Simulation summary

Q: What does PBEsol, with faces that a learned potential relaxed and DFT didn't give for In$_{12}$Sn$_{5}$Te$_{12}$ (I-43m, No. 217)?
A: The energy of formation of a 5 nm nanocrystal based on surface slabs optimised with an ML potential instead of DFT is -0.048 eV per atom.

Task: estimate the r2SCAN, with faces that a learned potential relaxed and DFT didn't result for CsTi$_{3}$O$_{6}$ (C2/m, No. 12).
Answer: energy of formation of a 5 nm nanocrystal based on surface slabs optimised with an ML potential instead of DFT -3.041 eV per atom

Q: What does r2SCAN, with faces that a learned potential relaxed and DFT didn't give for LiInF$_{4}$ (Pbcn, No. 60)?
A: The energy of formation of a 5 nm nanocrystal based on surface slabs optimised with an ML potential instead of DFT is -2.889 eV per atom.

Q: What does r2SCAN+rVV10, with faces that a learned potential relaxed and DFT didn't give for Ta20CsTe3Se5 (Cm)?
A: The energy of formation of a 5 nm nanocrystal based on surface slabs optimised with an ML potential instead of DFT is -0.233 eV per atom.

Task: estimate the r2SCAN+rVV10, with faces that a learned potential relaxed and DFT didn't result for ZrSnSeS$_{2}$ (Pnma, No. 62).
Answer: energy of formation of a 5 nm nanocrystal based on surface slabs optimised with an ML potential instead of DFT -1.177 eV per atom

Task: estimate the r2SCAN, with faces that a learned potential relaxed and DFT didn't result for La$_{3}$Nb$_{3}$O$_{11}$ (Pnnn, No. 48).
Answer: energy of formation of a 5 nm nanocrystal based on surface slabs optimised with an ML potential instead of DFT -3.160 eV per atom

Task: estimate the SCAN, with faces that a learned potential relaxed and DFT didn't result for vuorelainenite (MnV$_{2}$O$_{4}$).
Answer: energy of formation of a 5 nm nanocrystal based on surface slabs optimised with an ML potential instead of DFT -2.357 eV per atom

Task: estimate the r2SCAN, with faces that a learned potential relaxed and DFT didn't result for SrCu$_{2}$(BO$_{3}$)$_{2}$ (I-42m, No. 121).
Answer: energy of formation of a 5 nm nanocrystal based on surface slabs optimised with an ML potential instead of DFT -2.028 eV per atom